## aqueous [Ce(C4H5O6)(H2O)6]²⁺, square antiprismatic, doublet, ligand bound by 1 alcohol OH and 1 carboxyl O, protonated at alcohol O, carboxyl O and coordinated alcohol O; ligand, in any protonation state: L-tartrate
B3LYP-D4/C-PCM with 12 explicit outer waters results
⟨r(Ce–O_carboxyl)⟩: 2.465 angstrom
mean bond length from Ce to the ligand's alcohol OH: 2.552 angstrom
average Ce–OH₂ bond length: 2.587 angstrom
number of H-bonds donated by the solute to the outer waters: 13
no. of H-bonds accepted from outer H₂O: 7